First-principles data

formula  space group  method  volume [Å³/atom]
GeMg2P4Sn  I-4  r2SCAN+rVV10  23.3
OSb2Se2  P4/nmm  HSE06+D3  20.9
O6SrTeZr  P312  r²SCAN  14.9
HfSe4Ta  C2/m  rev-vdW-DF2  23.1
Cu4Se3Tl  P4/mmm  GGA-PBEsol  18.5
arsenopyrite-type rhodium diphosphide  P2_1/c  r²SCAN  15.1
F48Hf7Sn8Ta  I4/mmm  r2SCAN0  21.0
O32RuTi7V16  I222  HSE  11.0
Nd3Te2Tl  Pnma  r²SCAN  32.4
Ca6N2Te3  R-3c  r2SCAN+rVV10  24.6
ReTiW2  Immm  GGA-PBEsol  15.2
AgCuGeHgS4  I-4  r²SCAN  21.4
Pb15Te16Zn  Im-3m  HSE  34.0
As12Ge8Mg8NP3  C2  r2SCANh  22.9
Cd8Cu16Sn7Te32Ti  I-42m  r²SCAN  30.1
HgZn3Se4  Pmn21  r²SCAN  24.2